Simulation summary

DFT (r2SCAN) predicts that In4PtBa (space group Cmcm) has a reflectance (450 nm) of 59 %, a reflectance (550 nm) of 65 %, a reflectance (633 nm) of 70 % and a reflectance (650 nm) of 70 %.
Experiment gives Cr2N (P-31m) a Young's modulus of 313.8 GPa (hexagonal), a density of 6.51 g/cm³ (hexagonal, theoretical density) and a bulk modulus of 275 GPa. DFT (r2SCAN) gives Cr2N (space group P-31m) a shear modulus of 133 GPa, a Young's modulus of 320 GPa, a Poisson ratio of 0.20, a density of 6.36 g/cm³, a hydrostatic bulk modulus of 178 GPa and a universal anisotropy index of 0.13.
DFT (r2SCAN) predicts that MoNb2Ti6 (space group P-3m1) has an absorption of a small sphere in water (400 to 700 nm) of 14 μm²/μm³ and an absorption of a small sphere in water (700 to 1350 nm) of 5.2 μm²/μm³.
DFT (r2SCAN) gives BiSbO4 (space group Cmcm) a distance to the next valence band of 0.01 eV.
r²SCAN shifted to the HSE06 gap predicts that Ga5P3Se3 (space group Pmm2) has a refractive index at long wavelengths of 2.80, an electronic permittivity of 7.85, a refractive index at 589 nm of 3.06, a birefringence at long wavelengths of 0.041, a birefringence at 589 nm of 0.043 and an onset of direct absorption at 1 per μm of 2.34 eV.
DFT (r2SCAN) gives Pd6Mg2B (space group Fm-3m) a formation energy of -0.60 eV/atom.
r²SCAN shifted to the HSE06 gap gives Nb11Al2K4O20F (space group I4/mmm) a calculated onset above band gap of 0.07 eV, an onset of direct absorption at 10 per μm of 1.34 eV, a direct absorption at 589 nm of 16 per μm and an efficiency of an ideal solar cell 0.5 μm thick by direct absorption of 30.7 %.
DFT (r2SCAN) predicts that MnCr (space group Pm-3m) has a states at the Fermi level per eV per atom of its element (Cr 3d) of 0.79 and a states at the Fermi level per eV per atom of its element (Mn 3d) of 0.26.
DFT (r2SCAN) gives La2Co2Zn (space group C2/c) a largest spin moment within a sphere of 1.01 μB and a best other order less best altermagnet of -17 meV per magnetic atom.
DFT (r2SCAN) gives CaPtCuAl5 (space group Imm2) a volume of 17.7 Å³/atom.
DFT (r2SCAN) predicts that Sn2Ti4N (space group Pbam) has a plasma frequency of 3.06 eV, a rms Fermi velocity of 2.63 ×10⁵ m/s, a resistivity times mean free path of 15.1 ×10⁻¹⁶ Ω m², a lowest plasma frequency of 1.88 eV, a highest plasma frequency of 4.42 eV and a resistivity times mean free path along best axis of 7.81 ×10⁻¹⁶ Ω m².
r²SCAN shifted to the HSE06 gap predicts that AgLuS2 (space group I4_1/amd) has a refractive index at long wavelengths of 2.59, an electronic permittivity of 6.71, a refractive index at 589 nm of 2.76, a birefringence at long wavelengths of 0.144, a birefringence at 589 nm of 0.184 and an onset of direct absorption at 1 per μm of 3.52 eV.
hybrid DFT (HSE06) gives CuBO2 (space group I-42d) a calculated band gap of 2.90 eV.
DFT (r2SCAN) predicts that CaPtSn (space group P-62m) has an electrons per atom (filled shells, Pt 5d) of 9.3, a band centre from the Fermi level (filled shells, Pt 5d) of -3.32 eV, an electrons per atom (filled shells, Sn 5s) of 1.6, a band centre from the Fermi level (filled shells, Sn 5s) of -7.54 eV, an electrons per atom (filled shells, Sn 5p) of 3.1 and a band centre from the Fermi level (filled shells, Sn 5p) of -3.01 eV.
DFT (r2SCAN) predicts that RbH2AsO3Se (space group Cm) has a hole mass (at 5° from a) of 3.4 m_e, a hole mass (along b) of 3.6 m_e and a hole mass (at 5° from the normal to the ab plane) of 20 m_e.
DFT (r2SCAN) predicts that RhCoHf2 (space group Fm-3m) has a plasma frequency of 3.64 eV, a rms Fermi velocity of 4.10 ×10⁵ m/s and a resistivity times mean free path of 16.4 ×10⁻¹⁶ Ω m².